## Ge dangling bond bonded to two Si atoms and one Ge atom near the interface between SiO2 and fully relaxed Si0.5Ge0.5(001), 1.4 Å into the Si0.5Ge0.5 from interface 1, total charge 0, reaction: Ge• + H2O → Ge-OH + H
RPBE results
remark: one path at one site in one model; the released atom ends up bonded, not free; not checked against measurements
initial-state energy on the reaction path, measured from the bare neutral dangling bond and isolated H2O: 0.72 eV
final-state energy relative to the isolated neutral dangling bond and gas-phase H2O: 1.52 eV

## a Ge dangling bond (backed by two Si and one Ge) near the interface of SiO2 on relaxed Si0.75Ge0.25(001), 1.4 Å into the Si0.75Ge0.25 from interface 1, total charge 0, reaction: Ge• + H2O → Ge-OH + H
r2SCAN+rVV10 results
remark: one path at one site in one model; the released atom ends up bonded, not free; not checked against measurements
initial-state energy on the reaction path, measured from the bare neutral dangling bond and isolated H2O: -0.13 eV